Calculated properties

amorphous SiO2 film surface with an areal OH density of 4.1/nm², reaction [C6H5O3P]H* + MoCl5 → [C6H5O3P]MoCl4* + HCl at a full inhibitor layer of phenylphosphonic acid (bound by PhPO3H2 + OH* → PC6H6O3* + H2O; 3.4 per nm²), at a gas pressure of 10 Pa, in a 1.45 nm² simulation cell
functional: transition-state theory on rev-vdW-DF2//r2SCAN+rVV10
remark: not checked against measurements; a chelated product may be lower; from a constrained structure, not a true saddle; one patch of a glass that a learned potential made; the products lie above the transition state; the slab has a lower form; with estimated vibrations
lg(r_net / s⁻¹) per site, competing pathways excluded, T = 250 °C: -5.8
lg(r_net / s⁻¹) per site, competing pathways excluded, T = 400 °C: -4.2
lg(r_net / s⁻¹) per site, competing pathways excluded, T = 550 °C: -3.1